According to one-shot HSE06 on r2SCAN+rVV10 orbitals and geometries, an antipolar o-ZrO2 (100) film (Pbca, freestanding, 6 cation layers thick) (indexed on a 10.1 × 5.3 × 5.1 Å cell, with 1 NH3 taken up on each face per 27 Å² cell) (remark: not checked against measurements; sensitive to the arrangement of H; the k-mesh can miss a band edge) has an electron affinity measured from the bulk EC to the mean of the two surface vacuum levels of 0.94 eV. At the r2SCAN+rVV10 level, a free-standing (001) film of 6 cation layers cut from antipolar orthorhombic (Pbca) Hf0.5Zr0.5O2 (indexed on a 10.0 × 5.2 × 5.1 Å cell, Hf and Zr in alternate planes, at -3% biaxial strain, bare) (remark: not checked against measurements; the k-mesh can miss a band edge) shows an electron affinity measured from the bulk EC to the mean of the two surface vacuum levels of 2.67 eV.